First-principles data

Compound & Case & Functional & Remark & Fermi contact hyperfine parameter a of ¹¹⁵In [MHz] & b(¹¹⁵In) (A∥ = a + 2b) [MHz] \\
\hline
cubic In$_{2}$O$_{3}$ & $\mathrm{Zn_{In}}$–$\mathrm{Zn_{In}}$ center, charge -1, spin 1/2, on the In site with 6 O at a mean 2.18 Å and the In site with 6 O at a mean 2.19 Å, about C1 symmetry, nucleus: In with 6 O at 2.14 to 2.25 Å, 2.25 Å from the atom with the most spin & DD-PBE0 on HSE06 geometries & this charge is never the stable one; the isotropic part lacks core polarization & -183 & -3.76 \\